HISS run on monoclinic HfO2 (P21/c), Se on O's site, on the O site with 4 Hf neighbours at a mean 2.20 Å, net spin 1 μB at charge +5 and 0 μB at charge +4 (remark: it has rearranged away from the named sites; one charge is never the lowest (negative U); an unsure charge correction; the host also self-traps holes; such values missed their lab check) finished: vertical optical transition energy for hole ionization at q = +5 = 1.45 eV
DD-r²SCAN run on β-Si3N4 (P63/m), P on Si's site, net spin 0 μB at charge -1 and 1 μB at charge -2 (remark: it has rearranged away from the named sites; one charge is never the lowest (negative U); such values missed their lab check) finished: vertical photoionization energy for electron emission from charge state -2 = 3.40 eV, vertical emission energy for recombination of a valence band hole with the defect in charge state -2 = 3.55 eV